compound & case & theory & remark & result \\
\hline
supported Re_4 cluster on bare β-phase Si$_3$N$_4$(0001) & lowest-energy flat-lying configuration & r²SCAN+rVV10 & the surface is metastable, as it has a lower form; the flat form isn't level & smallest Re-Re separation within the cluster 2.27 Å; shortest distance to a surface N atom 1.96 Å; Q$_{Bader}$ of the cluster 1.06 e; μ$_{spin}$(cluster), Hirshfeld 1.7 μB; adhesion energy from a single-point free-cluster reference at the supported geometry (positive if bound) 12.88 eV \\
5-atom Re nucleus on a Cu(100) substrate & energetically preferred 3D or upright adsorption geometry & r²SCAN+rVV10 & - & smallest Re-Re separation within the cluster 2.43 Å; shortest distance to a surface Cu atom 2.56 Å; Q$_{Bader}$ of the cluster 0.40 e; μ$_{spin}$(cluster), Hirshfeld 0.0 μB; adhesion energy from a single-point free-cluster reference at the supported geometry (positive if bound) 12.35 eV \\
3-atom Re nucleus on an Al(111) substrate & lowest-energy flat-lying configuration & r²SCAN+rVV10 & - & smallest Re-Re separation within the cluster 2.44 Å; shortest distance to a surface Al atom 2.48 Å; μ$_{spin}$(cluster), Hirshfeld 1.6 μB; adhesion energy from a single-point free-cluster reference at the supported geometry (positive if bound) 10.19 eV \\
Re2 adsorbed on clean wurtzite ZnO(10-10) & lowest-energy flat-lying configuration & r²SCAN+rVV10 & - & smallest Re-Re separation within the cluster 2.16 Å; shortest distance to a surface O atom 2.05 Å; Q$_{Bader}$ of the cluster 0.56 e; μ$_{spin}$(cluster), Hirshfeld 0.0 μB; adhesion energy from a single-point free-cluster reference at the supported geometry (positive if bound) 4.83 eV \\